r2SCAN+rVV10 predicts that C28H22N8O6 (P-1, triclinic) has a shortest H–O distance of 1.04 Å, a shortest C–H distance of 1.08 Å, a shortest C–O distance of 1.22 Å, a shortest C–N distance of 1.30 Å and a d_NN(C–C) of 1.38 Å.
r2SCAN meta-GGA predicts that AlPtLaO6 (P312, trigonal) has a shortest Al–O distance of 1.90 Å, a shortest Pt–O distance of 1.95 Å and a shortest La–O distance of 2.44 Å.
r2SCAN meta-GGA gives Ni3As2Se2 (C2/m) a shortest Ni–Se distance of 2.37 Å and a shortest Ni–As distance of 2.39 Å.
r2SCAN meta-GGA predicts that La2Cu3AgGa4 (P-4m2) has a shortest Cu–Ga distance of 2.44 Å, a shortest Ag–Ga distance of 2.57 Å and a shortest La–Ga distance of 3.27 Å.
r2SCAN meta-GGA gives AlNiTiLi (F-43m, cubic) a shortest Li–Al distance of 2.55 Å, a shortest Li–Ti distance of 2.55 Å and a shortest Ti–Ni distance of 2.55 Å.
r2SCAN meta-GGA predicts that AlBa2Ge3 (Fmmm, orthorhombic) has a shortest Al–Ge distance of 2.48 Å and a shortest Ba–Ge distance of 3.52 Å.
r2SCAN meta-GGA gives CoTiZr4 (P4/mcc, tetragonal) a shortest Zr–Co distance of 2.67 Å and a d_NN(Ti–Ti) of 2.80 Å.
r2SCAN meta-GGA predicts that Rh2LaCaN2 (P-4m2, tetragonal) has a shortest Rh–N distance of 1.89 Å, a shortest Ca–N distance of 2.57 Å and a shortest La–N distance of 2.65 Å.
r2SCAN+rVV10 predicts that ZrEr3Tl3Se8 (R-3m, rhombohedral) has a shortest Zr–Se distance of 2.73 Å, a shortest Er–Se distance of 2.81 Å and a shortest Tl–Se distance of 3.26 Å.
r2SCAN meta-GGA gives MoFe4Ni15 (P4/mmm) a shortest Fe–Ni distance of 2.46 Å, a d_NN(Ni–Ni) of 2.48 Å and a shortest Mo–Ni distance of 2.50 Å.
r2SCAN meta-GGA gives Au6PtPdBa2 (C2/m, monoclinic) a shortest Pd–Au distance of 2.68 Å, a shortest Pt–Au distance of 2.69 Å and a shortest Ba–Au distance of 3.25 Å.
r2SCAN meta-GGA predicts that LiBa2AlC4N8 (P212121, orthorhombic) has a shortest C–N distance of 1.20 Å, a shortest Al–N distance of 1.84 Å, a shortest Li–N distance of 2.04 Å and a shortest Ba–N distance of 2.80 Å.